{"formula": "LaYGaGe", "sg": "C2, no. 5", "xc": "PBEsol", "volume per atom [Å³/atom]": 24.5}
{"formula": "YNiIn", "sg": "P-62m, no. 189", "xc": "PET-MAD-S 1.6 (machine-learned potential)", "remark": "without LO-TO splitting", "maximum zone-center phonon frequency (no LO-TO splitting) [cm-1]": 202}